Relaxed structures from a DFT study of one K atom on free-standing monolayer 1H-MoSe2 with a vacancy of one Mo and three of its Se neighbours (cut from the upper face)

They can include metastable forms and reference structures, such as a clean host or a free molecule. Learned potentials proposed many of the starting structures, and made any amorphous part.

A slab (KMo26Se51, net moment 1 μB), relaxed in r2SCAN+rVV10:
78
Lattice="14.8664 8.5831 0 -14.8664 8.5831 0 0 0 17" pbc="T T F"
Se -3.368 13.31 6.24
Se -0.063 13.309 6.192
Se 3.339 13.304 6.237
Se -3.301 1.941 6.304
Se 3.25 1.997 6.297
Se -4.969 4.768 6.348
Se 8.224 4.776 6.33
Se -9.874 7.64 6.273
Se -6.6 7.627 6.337
Se 6.575 7.639 6.347
Se 9.865 7.671 6.29
Se -4.983 10.471 6.332
Se -1.671 10.466 6.344
Se 4.942 10.469 6.334
Se 8.239 10.496 6.345
Se 6.597 13.352 6.338
Se -1.646 4.727 6.358
Se 1.607 4.743 6.371
Se 4.931 4.793 6.353
Se -3.309 7.617 6.355
Se -0.023 7.597 6.381
Se 3.269 7.631 6.362
Se -8.284 10.498 6.35
Se 1.615 10.476 6.35
Se 13.343 7.787 6.658
Se -13.417 7.817 6.908
Mo 1.624 14.194 7.792
Mo -1.738 14.283 7.814
Mo 11.478 8.606 7.928
Mo -11.415 8.694 7.923
Mo -1.716 2.832 8.016
Mo 1.658 2.868 8.046
Mo 4.924 2.887 8.003
Mo -9.948 5.742 7.959
Mo -6.618 5.727 8
Mo -3.314 5.709 8.008
Mo -0.026 5.675 8.035
Mo 3.276 5.73 8.017
Mo 6.588 5.739 8.004
Mo 9.909 5.746 7.951
Mo -8.249 8.57 7.992
Mo -4.964 8.577 8.007
Mo -1.673 8.576 8.02
Mo 1.622 8.581 8.023
Mo 4.93 8.585 8.015
Mo 8.233 8.583 8.002
Mo -3.335 11.446 7.976
Mo 3.294 11.44 7.976
Mo 6.58 11.44 7.994
Mo 9.895 11.441 8
Mo -6.62 11.45 7.988
Mo -0.043 11.487 7.973
Se -0.028 1.422 9.002
Se 8.271 4.787 9.631
Se -9.932 7.627 9.647
Se 9.924 7.618 9.636
Se -8.271 10.498 9.64
Se -1.673 10.524 9.644
Se 1.612 10.534 9.637
Se -3.291 13.407 9.586
Se 3.22 13.401 9.581
Se 6.562 13.364 9.629
Se -0.067 13.564 9.571
Se -1.694 4.69 9.678
Se 1.642 4.727 9.692
Se -4.978 4.76 9.659
Se 4.946 4.782 9.666
Se -6.614 7.628 9.665
Se -3.32 7.619 9.674
Se -0.026 7.613 9.68
Se 3.277 7.638 9.681
Se 6.592 7.637 9.669
Se 11.549 10.417 9.67
Se -11.588 10.468 9.698
Se -4.968 10.503 9.651
Se 4.924 10.504 9.659
Se 8.235 10.497 9.655
K 1.577 16.253 10.808

A slab (KMo26Se51, net moment 1 μB), relaxed in r2SCAN+rVV10:
78
Lattice="14.8664 8.5831 0 -14.8664 8.5831 0 0 0 17" pbc="T T F"
Se -3.351 13.281 5.743
Se -0.01 13.329 5.722
Se -3.244 1.936 5.84
Se 3.265 1.921 5.832
Se 9.833 7.618 5.761
Se -9.916 7.651 5.824
Se -6.65 13.318 5.834
Se 3.317 13.302 5.763
Se -1.631 4.734 5.88
Se 1.606 4.702 5.899
Se 4.93 4.747 5.873
Se -4.953 4.754 5.874
Se -6.609 7.611 5.87
Se -3.303 7.611 5.886
Se -0.008 7.592 5.905
Se 3.277 7.602 5.881
Se 6.572 7.61 5.858
Se 13.258 7.712 5.946
Se -8.281 10.468 5.873
Se -4.972 10.454 5.854
Se -1.646 10.465 5.863
Se 1.634 10.466 5.867
Se 4.951 10.457 5.855
Se 8.263 10.48 5.856
Se 6.607 13.337 5.857
Se -13.462 7.819 6.289
Mo -1.721 14.293 7.297
Mo 1.683 14.277 7.338
Mo 11.478 8.508 7.369
Mo -4.961 14.295 7.442
Mo 1.679 2.78 7.545
Mo -6.613 5.707 7.526
Mo -3.307 5.704 7.539
Mo 3.288 5.696 7.536
Mo 6.592 5.704 7.515
Mo -11.519 8.6 7.468
Mo -8.267 8.556 7.528
Mo -4.964 8.568 7.534
Mo -1.658 8.576 7.545
Mo 1.639 8.572 7.544
Mo 4.937 8.563 7.529
Mo 8.245 8.554 7.5
Mo -9.933 11.422 7.532
Mo -6.616 11.423 7.509
Mo -3.317 11.439 7.491
Mo 3.301 11.438 7.499
Mo 6.597 11.421 7.508
Mo 9.919 11.419 7.513
Mo -0.009 11.486 7.487
Mo 4.915 14.308 7.477
Mo -1.648 2.862 7.557
Mo -0.015 5.676 7.561
Se -0.031 1.329 8.506
Se -0.035 13.582 9.047
Se 9.947 7.577 9.125
Se 11.587 10.334 9.135
Se -6.586 13.346 9.139
Se 6.564 13.343 9.148
Se -3.27 13.419 9.083
Se 3.235 13.396 9.112
Se -4.969 4.731 9.181
Se -1.682 4.718 9.216
Se 1.659 4.676 9.189
Se 4.955 4.748 9.182
Se -9.958 7.593 9.164
Se -6.618 7.609 9.19
Se -3.315 7.623 9.197
Se -0.009 7.616 9.204
Se 3.292 7.613 9.196
Se 6.608 7.612 9.175
Se -11.582 10.399 9.215
Se -8.262 10.474 9.177
Se -4.952 10.498 9.172
Se -1.649 10.534 9.161
Se 1.629 10.53 9.162
Se 4.939 10.488 9.172
Se 8.259 10.465 9.161
K -0.068 2.8 11.278

A slab (KMo26Se51, net moment 1 μB), relaxed in r2SCAN+rVV10:
78
Lattice="14.8664 8.5831 0 -14.8664 8.5831 0 0 0 17" pbc="T T F"
Se 9.855 7.625 6.131
Se -3.336 13.28 6.112
Se 3.354 13.319 6.144
Se 0.021 13.37 6.119
Se -3.198 1.933 6.212
Se 3.294 1.932 6.213
Se -8.221 4.763 6.232
Se -4.909 4.755 6.246
Se 4.956 4.758 6.244
Se -6.568 7.616 6.243
Se 6.598 7.624 6.231
Se -9.882 7.662 6.204
Se 13.266 7.702 6.241
Se -8.246 10.472 6.243
Se -4.932 10.456 6.23
Se -1.607 10.48 6.244
Se 4.979 10.47 6.234
Se 8.294 10.489 6.226
Se -6.631 13.32 6.2
Se -1.585 4.733 6.251
Se 1.644 4.707 6.274
Se -3.259 7.616 6.261
Se 0.028 7.598 6.286
Se 3.303 7.617 6.258
Se 1.662 10.487 6.251
Se -13.451 7.853 6.708
Mo 11.527 8.482 7.725
Mo -1.743 14.333 7.662
Mo 1.747 14.309 7.727
Mo -4.946 14.296 7.807
Mo 1.713 2.804 7.937
Mo -1.6 2.868 7.937
Mo -9.91 5.736 7.856
Mo -6.569 5.711 7.898
Mo -3.257 5.702 7.909
Mo 0.025 5.671 7.939
Mo 3.313 5.706 7.911
Mo 6.618 5.713 7.884
Mo -11.48 8.615 7.854
Mo -8.226 8.563 7.903
Mo -4.924 8.569 7.908
Mo -1.621 8.585 7.923
Mo 1.671 8.587 7.924
Mo 4.966 8.574 7.905
Mo 8.275 8.568 7.872
Mo -9.895 11.432 7.902
Mo -6.583 11.429 7.879
Mo -3.281 11.448 7.869
Mo 6.633 11.431 7.884
Mo 9.956 11.416 7.88
Mo 0.019 11.508 7.869
Mo 3.332 11.456 7.882
Se 0.015 1.392 8.955
Se -0.012 13.628 9.41
Se -4.92 4.729 9.55
Se -8.257 4.769 9.525
Se -9.913 7.606 9.544
Se 6.637 7.621 9.546
Se 9.976 7.575 9.491
Se 11.631 10.328 9.494
Se -8.226 10.482 9.549
Se -4.919 10.499 9.544
Se -1.614 10.543 9.54
Se 1.658 10.547 9.542
Se 4.972 10.498 9.548
Se 8.295 10.475 9.535
Se -6.567 13.351 9.509
Se -3.264 13.431 9.465
Se 3.285 13.41 9.502
Se -1.637 4.705 9.596
Se 1.693 4.684 9.58
Se 4.983 4.758 9.554
Se -6.576 7.612 9.564
Se -3.273 7.619 9.572
Se 0.026 7.616 9.581
Se 3.321 7.622 9.574
Se -11.534 10.421 9.588
K 13.224 7.649 10.888

A slab (KMo26Se51, net moment 1 μB), relaxed in r2SCAN+rVV10:
78
Lattice="14.8664 8.5831 0 -14.8664 8.5831 0 0 0 17" pbc="T T F"
K -0.001 1.805 6.186
Se -3.324 13.31 7.345
Se 0 13.314 7.296
Se 3.323 13.309 7.344
Se -3.3 1.929 7.398
Se 3.298 1.929 7.398
Se -8.251 4.766 7.435
Se 8.25 4.766 7.435
Se -9.863 7.652 7.387
Se 9.861 7.652 7.387
Se -8.249 10.492 7.449
Se -4.951 10.474 7.439
Se -1.639 10.472 7.449
Se 1.637 10.472 7.449
Se 4.95 10.473 7.439
Se 8.247 10.492 7.449
Se -1.643 4.736 7.473
Se 1.642 4.736 7.473
Se -4.95 4.771 7.468
Se 4.948 4.771 7.467
Se -6.584 7.628 7.451
Se -3.292 7.628 7.466
Se -0.001 7.601 7.492
Se 3.29 7.628 7.466
Se 6.583 7.628 7.451
Se -13.342 7.785 7.745
Se 13.341 7.787 7.748
Mo -1.663 14.275 8.906
Mo 1.662 14.274 8.906
Mo -11.467 8.587 9.02
Mo 11.464 8.589 9.021
Mo -9.939 5.738 9.053
Mo -6.611 5.725 9.107
Mo -3.3 5.731 9.128
Mo -0.001 5.678 9.142
Mo 3.298 5.731 9.128
Mo 6.609 5.725 9.107
Mo 9.938 5.739 9.053
Mo -8.241 8.573 9.104
Mo -4.944 8.586 9.118
Mo -1.651 8.585 9.129
Mo 1.649 8.585 9.128
Mo 4.943 8.585 9.117
Mo 8.239 8.573 9.104
Mo -9.903 11.429 9.107
Mo -6.591 11.442 9.095
Mo 6.589 11.442 9.095
Mo 9.901 11.429 9.107
Mo -3.301 11.453 9.081
Mo -0.001 11.492 9.075
Mo 3.3 11.453 9.081
Mo -1.779 2.869 9.163
Mo 1.776 2.869 9.163
Se -0.001 1.409 9.894
Se -9.93 7.605 10.739
Se 9.928 7.605 10.74
Se -1.638 10.536 10.749
Se 1.636 10.536 10.749
Se -6.569 13.363 10.734
Se -3.236 13.421 10.679
Se 3.235 13.42 10.679
Se 6.567 13.363 10.734
Se 0 13.575 10.657
Se -1.667 4.74 10.814
Se 1.665 4.74 10.814
Se -4.965 4.759 10.765
Se 4.963 4.759 10.764
Se -6.603 7.627 10.772
Se -3.302 7.638 10.789
Se -0.001 7.616 10.783
Se 3.3 7.637 10.789
Se 6.601 7.627 10.772
Se -11.532 10.391 10.792
Se 11.529 10.392 10.793
Se -8.239 10.49 10.757
Se -4.936 10.51 10.76
Se 4.934 10.51 10.76
Se 8.237 10.49 10.757

A slab (KMo26Se51, net moment 1 μB), relaxed in r2SCAN+rVV10:
78
Lattice="14.8664 8.5831 0 -14.8664 8.5831 0 0 0 17" pbc="T T F"
K -0.394 15.533 5.641
Se 3.246 1.954 7.949
Se -9.849 7.655 7.907
Se -3.348 13.323 7.909
Se 3.36 13.294 7.865
Se -0.008 13.352 7.897
Se -3.276 1.942 7.983
Se -1.633 4.715 8.04
Se 1.61 4.749 8.007
Se -8.228 4.757 7.973
Se -4.945 4.771 8.015
Se 4.935 4.78 8.002
Se 8.239 4.776 7.999
Se -6.588 7.632 7.999
Se -3.294 7.62 8.024
Se -0.013 7.601 8.046
Se 3.28 7.63 8.018
Se 6.588 7.633 8.009
Se -13.224 7.721 8.012
Se 9.894 7.672 7.978
Se -8.271 10.502 7.989
Se -4.967 10.475 7.999
Se -1.658 10.479 8.01
Se 1.627 10.48 8
Se 4.953 10.47 7.993
Se 8.262 10.487 8.014
Se 13.451 7.855 8.511
Mo 1.759 14.316 9.429
Mo -11.507 8.549 9.505
Mo -1.75 14.299 9.508
Mo 4.932 2.858 9.636
Mo -9.922 5.732 9.575
Mo 9.924 5.742 9.627
Mo -8.261 8.58 9.638
Mo 11.476 8.635 9.638
Mo -6.616 11.442 9.649
Mo 6.597 11.444 9.646
Mo -3.321 11.458 9.646
Mo -0.012 11.493 9.626
Mo 3.298 11.464 9.624
Mo -1.689 2.817 9.705
Mo -4.955 2.865 9.67
Mo 1.645 2.861 9.671
Mo -6.608 5.728 9.655
Mo -3.3 5.716 9.679
Mo -0.006 5.676 9.697
Mo 3.28 5.718 9.665
Mo 6.588 5.727 9.661
Mo -4.954 8.581 9.671
Mo -1.659 8.588 9.685
Mo 1.639 8.59 9.679
Mo 4.938 8.583 9.67
Mo 8.241 8.576 9.673
Se 0.022 1.366 10.62
Se 3.264 13.442 11.233
Se 0.029 13.603 11.158
Se -1.669 4.694 11.346
Se 1.662 4.697 11.342
Se 4.938 4.749 11.31
Se -4.971 4.772 11.324
Se 8.269 4.778 11.292
Se -9.971 7.604 11.255
Se -6.627 7.633 11.316
Se -3.308 7.63 11.341
Se -0.006 7.619 11.339
Se 3.287 7.63 11.333
Se 6.588 7.627 11.33
Se 9.92 7.611 11.323
Se -11.597 10.367 11.267
Se -8.282 10.49 11.298
Se -4.96 10.504 11.315
Se -1.645 10.545 11.306
Se 1.631 10.549 11.296
Se 4.929 10.516 11.306
Se 8.241 10.499 11.318
Se -3.278 13.406 11.279
Se 6.57 13.37 11.277
Se 11.554 10.442 11.359

A slab (KMo26Se51, net moment 1 μB), relaxed in r2SCAN+rVV10:
78
Lattice="14.8664 8.5831 0 -14.8664 8.5831 0 0 0 17" pbc="T T F"
K 0.368 15.554 5.638
Se 9.833 7.645 7.892
Se -3.358 13.295 7.872
Se -0.01 13.341 7.879
Se 3.337 13.325 7.902
Se 3.267 1.944 7.983
Se -3.242 1.952 7.966
Se -1.618 4.74 8.015
Se 1.612 4.712 8.037
Se -8.25 4.778 7.999
Se -4.942 4.778 8.004
Se 4.933 4.766 8.008
Se 8.218 4.753 7.966
Se -6.595 7.632 8.008
Se -3.289 7.625 8.02
Se -0.001 7.598 8.045
Se 3.279 7.617 8.017
Se 6.573 7.63 7.99
Se -9.904 7.674 7.975
Se 13.225 7.725 8.024
Se -8.27 10.486 8.01
Se -4.96 10.47 7.992
Se -1.64 10.475 7.999
Se 1.645 10.476 8.005
Se 4.956 10.474 7.992
Se 8.264 10.501 7.986
Se -13.454 7.865 8.503
Mo -1.755 14.325 9.429
Mo 11.479 8.531 9.503
Mo 1.713 14.287 9.49
Mo -4.94 2.858 9.636
Mo -9.939 5.747 9.624
Mo 6.595 5.725 9.646
Mo 9.907 5.734 9.569
Mo -11.484 8.637 9.638
Mo 8.248 8.575 9.629
Mo -6.606 11.444 9.643
Mo 6.604 11.441 9.643
Mo -3.305 11.462 9.626
Mo -0.003 11.49 9.622
Mo 3.307 11.458 9.637
Mo 1.679 2.81 9.701
Mo -1.635 2.867 9.694
Mo 4.947 2.862 9.668
Mo -6.598 5.726 9.661
Mo -3.29 5.716 9.67
Mo -0.007 5.678 9.7
Mo 3.287 5.712 9.672
Mo -8.25 8.575 9.671
Mo -4.947 8.583 9.67
Mo -1.649 8.589 9.68
Mo 1.646 8.585 9.68
Mo 4.94 8.579 9.663
Se -0.025 1.381 10.673
Se -3.275 13.447 11.224
Se -0.043 13.596 11.164
Se -4.95 4.745 11.314
Se 1.661 4.691 11.341
Se 4.96 4.771 11.318
Se 8.285 4.787 11.271
Se -9.927 7.614 11.321
Se -6.598 7.627 11.329
Se -3.299 7.63 11.334
Se -0.002 7.621 11.341
Se 3.296 7.626 11.334
Se 6.613 7.632 11.307
Se 9.951 7.599 11.258
Se 11.589 10.356 11.259
Se -8.248 10.499 11.314
Se -4.939 10.517 11.305
Se -1.641 10.547 11.298
Se 1.635 10.543 11.299
Se 4.947 10.502 11.307
Se 8.27 10.486 11.291
Se 3.253 13.408 11.264
Se 6.583 13.359 11.288
Se -1.67 4.706 11.354
Se -11.561 10.445 11.362

A slab (KMo26Se51, net moment 1 μB), relaxed in r2SCAN+rVV10:
78
Lattice="14.8664 8.5831 0 -14.8664 8.5831 0 0 0 17" pbc="T T F"
Se 9.788 7.588 6.744
Se -3.296 1.904 6.765
Se 3.326 1.922 6.767
Se -1.677 4.879 6.773
Se 1.68 4.85 6.793
Se -9.836 7.619 6.797
Se -3.384 13.265 6.759
Se 0.002 13.34 6.76
Se 3.37 13.286 6.781
Se -1.66 16.206 6.838
Se -8.215 4.75 6.894
Se -4.936 4.762 6.893
Se 4.94 4.753 6.901
Se -6.58 7.618 6.906
Se 6.574 7.617 6.899
Se -3.306 7.668 6.907
Se 0.006 7.687 6.893
Se 3.307 7.66 6.905
Se -8.277 10.482 6.903
Se -4.981 10.469 6.902
Se -1.638 10.51 6.893
Se 1.656 10.511 6.899
Se 4.986 10.473 6.904
Se 8.285 10.493 6.887
Se -6.669 13.313 6.876
Se -0.016 1.782 7.084
Se 1.501 16.289 7.148
Mo 11.475 8.461 8.298
Mo -1.77 14.287 8.307
Mo 1.661 2.942 8.363
Mo -1.608 3.005 8.352
Mo -11.492 8.554 8.373
Mo 1.759 14.258 8.365
Mo -4.889 2.831 8.512
Mo -9.916 5.728 8.499
Mo -3.28 5.74 8.541
Mo 0.002 5.727 8.495
Mo 3.286 5.735 8.544
Mo 9.897 5.714 8.466
Mo -8.257 8.561 8.547
Mo 8.267 8.561 8.522
Mo -9.965 11.411 8.536
Mo -3.319 11.458 8.53
Mo 0.005 11.513 8.522
Mo 3.332 11.457 8.543
Mo -6.578 5.712 8.56
Mo 6.585 5.709 8.555
Mo -4.956 8.586 8.576
Mo -1.649 8.615 8.56
Mo 1.659 8.614 8.562
Mo 4.958 8.584 8.574
Mo -6.629 11.43 8.558
Mo 6.636 11.43 8.556
Se 11.816 10.319 10.032
Se 3.073 1.781 10.116
Se 1.609 4.719 10.149
Se 9.989 7.601 10.128
Se -3.288 13.434 10.124
Se -0.031 13.641 10.063
Se -4.904 4.724 10.193
Se -1.605 4.737 10.164
Se 4.918 4.737 10.2
Se -8.265 4.775 10.188
Se 8.272 4.776 10.182
Se -9.975 7.623 10.154
Se -6.611 7.618 10.225
Se -3.289 7.634 10.221
Se 0.005 7.624 10.191
Se 3.295 7.631 10.224
Se 6.629 7.622 10.212
Se -8.305 10.473 10.202
Se -4.954 10.511 10.218
Se 4.971 10.501 10.22
Se 8.331 10.469 10.185
Se -1.637 10.557 10.193
Se 1.644 10.554 10.198
Se 3.289 13.408 10.163
K 14.786 8.569 10.256
